DFT results

Within harmonic transition-state theory on optB88-vdW//rev-vdW-DF2, HCOOH* decomposition to HCOO* + H* over Ru(10-15) in the presence of coadsorbed ethylcyclopentadienyl (EtCp) at 1.8 nm⁻² (1.69 nm² of surface per periodic cell) (remark: the same calculation in rev-vdW-DF2 missed its lab check on clean surfaces' barriers; any barrier to entering the layer is left out) is found to have a log10 of the reaction probability per collision from the gas (300 °C, if the layer doesn't block it) of 0.0.
O3* dissociation to O2* and O* on the Rh(211) surface at a Cp precoverage of 1.7 nm⁻² (1.78 nm² of surface per periodic cell) was studied in harmonic transition-state theory on RPBE//rev-vdW-DF2 (remark: the search may have missed a lower arrangement of the layer; no saddle was found on the path), where its log10 of the reaction probability per collision from the gas (300 °C, if the layer doesn't block it) equals 0.0.
the elementary step MoI4* → MoI3* + I* on CH3-covered Mo(110) with 7.1 preadsorbed CH3 per nm² (1.12 nm² of surface per periodic cell) was studied in harmonic transition-state theory on optB88-vdW//rev-vdW-DF2 (remark: the same calculation in rev-vdW-DF2 missed its lab check on clean surfaces' barriers; the layer rearranges into a higher form than its reference, and a lower one may exist; may be too fast, as any rise to the separated fragments isn't counted), where its log10 of the reaction probability per collision from the gas (300 °C, if the layer doesn't block it) equals -4.2.
Within harmonic transition-state theory on RPBE//rev-vdW-DF2, the reaction N2H4* → 2 NH2* on Ir(111) precovered with 2.5 Me-amd per nm² (1.61 nm² cell, Me-amd: N,N'-dimethylacetamidinate) (remark: any barrier to entering the layer is left out) is found to have a log10 of the reaction probability per collision from the gas (300 °C, if the layer doesn't block it) of -7.2.